First-principles data

We ran PET-OMat-S (machine-learned potential) on Sc4Zn (I4/mmm) and found that its ΔH_f is -0.12 eV/atom.

We ran r²SCAN on the neutral Ni vacancy (VNi) (next to 10 Ni and 2 Sb) in tetragonal Ni₈Sb (I4/mmm, no. 139) (27-atom cell) and found that its electronic DOS in a window of about ±0.4 eV centered on the Fermi energy is 1.057 states/eV per atom, its spin polarization ratio near the Fermi energy is -59.23 %, its total spin magnetic moment of the cell is 11.39 Bohr magnetons and its largest local spin magnetic moment μ_spin is 0.661 Bohr magnetons.

When the (110) surface of YWC2 (Pnma) (7.2 Å film) is calculated with mTASK, the WF is 3.23 eV.

When a Fe-for-Rh substitution (FeRh) (site 2 of 2) in trigonal SrRh₂P₂ (P3₂21, no. 154) (1 in 12) is calculated with r²SCAN, the theoretical E_LUMO − E_HOMO is 0.000 eV.

When a neutral S vacancy (site 2 of 2) in Pt3TeS2Se3 (Cm) (27-atom cell, from the pure elements) is calculated with r²SCAN (remark: doubtful: it includes the strain energy of another functional's geometry), the E_form is 1.58 eV.

We ran r²SCAN on La3ScLu4S12 (Pm) and found that its avg. distance from La to its 6 NNs is 2.956 Å and its avg. distance from Sc to its 6 NNs is 2.724 Å.

We ran mBEEF on a (100)-oriented tetragonal LaNiGe surface (P4/nmm, no. 129) (8.4 Å film) and found that its WF is 2.91 eV.

When a Br-for-O substitution (BrO) (site 1 of 3) in orthorhombic Sr₂ZnO₃ (Pnma, no. 62) (1 in 24) is calculated with HSE, the theoretical largest gap near E_F is 3.785 eV and the theoretical E_LUMO − E_HOMO is 0.000 eV.

When a neutral Ge self-interstitial (Geᵢ) in tetragonal MgLa₂Ni₄Ge₃ (P4̄m2, no. 115) (30-atom cell, from the pure elements) is calculated with GGA-PBEsol (remark: doubtful: a label or description may not fit the structure that was computed), the E_form is 0.96 eV.

When the (10-10) surface of Mg3La3PdAu2 (P-62m) (20.1 Å film) is calculated with HSE, the theoretical VBM–CBM gap is 0.00 eV.

When orthorhombic Ti₄TaNbP₂ (Amm2, no. 38) is calculated with N12, the theoretical VBM–CBM gap is 0.00 eV.

We ran r2SCAN+SOC on a Te-for-Sb substitution (TeSb) in orthorhombic LaGaSbBi (C222₁, no. 20) (10% Te) and found that its theoretical E_LUMO − E_HOMO is 0.000 eV.

We ran GGA-PBEsol on monoclinic Mo₄P₃As₅ (Cm, no. 8) and found that its electronic DOS in a window of about ±0.4 eV centered on the Fermi energy is 0.336 states/eV per atom.

We ran TASK on a Rh-for-Ti substitution (RhTi) in LT-TiPtGe (1 in 8) and found that its total spin magnetic moment of the cell is 1 Bohr magnetons and its largest local spin magnetic moment μ_spin is 0.650 Bohr magnetons.

We ran GGA-PBEsol on tetragonal Ti₄NbN₄ (I4/m, no. 87) and found that its elastic stiffness c33 is 469.3 GPa, its elastic stiffness c44 is 132.8 GPa, its Hill-averaged Poisson ratio is 0.257, its speed of sound (longitudinal, polycrystalline) is 8.845 km s⁻¹, its polycrystalline transverse sound velocity is 5.058 km s⁻¹ and its θ_D from the mean sound velocity is 765.1 K.

When trigonal Hf₆N₂O (P3̄1m, no. 162) is calculated with rev-vdW-DF2, the electronic DOS in a window of about ±0.4 eV centered on the Fermi energy is 0.654 states/eV per atom.

When a Hf-for-Ti substitution (HfTi) (14-fold site) in tetragonal Ti₅Si₄ (P4₁2₁2, no. 92) (1 in 20) is calculated with r2SCAN+SOC, the electronic DOS in a window of about ±0.4 eV centered on the Fermi energy is 0.594 states/eV per atom.

We ran r²SCAN on Mg6Te5Se (C2/m) (remark: doubtful) and found that its average electron effective mass is 0.24 m_e.

We ran vdW-DF2 on rhombohedral Cd₂In₂O₅ (R3m, no. 160) (remark: doubtful: it includes the strain energy of another functional's geometry) and found that its ΔH_f is -1.43 eV/atom.

We ran rVV10 on plumboselite (Pb₃SeO₅) (Cmc2₁, no. 36) and found that its ΔH_f is -1.20 eV/atom.

When the neutral Si vacancy (VSi) in tetragonal Ge₃Si₂C (I4̄m2, no. 119) (54-atom cell, from the pure elements) is calculated with r²SCAN, the E_form is 1.36 eV.

We ran DFT-LDA on a (010)-oriented orthorhombic VMo₂ surface (Cmcm, no. 63) (6.5 Å film) and found that its WF is 4.92 eV.

We ran GGA-PBEsol on a neutral Sr vacancy (9-fold site) in Sr2LaCoMnO7 (I4mm) (48-atom cell, from the pure elements) and found that its E_form is 6.54 eV.

We ran HSE on a Ni-for-Be substitution (NiBe) in wurtzite beryllium oxide (1 in 36) and found that its total spin magnetic moment of the cell is 2 Bohr magnetons and its largest local spin magnetic moment μ_spin is 1.680 Bohr magnetons.

When a (100)-oriented orthorhombic NiSn₂ surface (Pnma, no. 62) (10.1 Å film) is calculated with r²SCAN, the electronic DOS in a window of about ±0.2 eV centered on the Fermi energy is 0.587 states/eV per atom.

When a Re-for-Nb substitution (ReNb) in monoclinic potassium niobate (KNbO₃) (Pm, no. 6) (1 in 6) is calculated with HSE, the theoretical largest gap near E_F is 2.134 eV and the theoretical E_LUMO − E_HOMO is 0.000 eV.

When a (100) film of ScIn4N5 (about 7 Å thick ({310} on the underlying cubic axes), with Y for the outermost In) is calculated with HSE, the theoretical VBM–CBM gap is 1.15 eV.

When rhombohedral Li₄CdP₂ (R3̄m, no. 166) is calculated with HSE03, the theoretical largest gap near E_F is 1.064 eV and the theoretical E_LUMO − E_HOMO is 1.064 eV.

When a (112̄0)-oriented rhombohedral KUF₆ surface (R3̄, no. 148) (11.5 Å film) is calculated with HISS, the theoretical VBM–CBM gap is 5.61 eV.

We ran HSE on cubic TiMnPtAl (F4̄3m, no. 216) (remark: doubtful: it includes the strain energy of another functional's geometry) and found that its ΔH_f is -0.58 eV/atom.

We ran r²SCAN on rhombohedral TaWMo₄Al₂ (R3̄m, no. 166) and found that its atomic volume is 15.7 Å^3/atom.

When the neutral Sr vacancy (VSr) in hexagonal SrAu₃Ag₂ (P6/mmm, no. 191) (36-atom cell) is calculated with r²SCAN (remark: doubtful), the electronic DOS in a window of about ±0.4 eV centered on the Fermi energy is 0.324 states/eV per atom.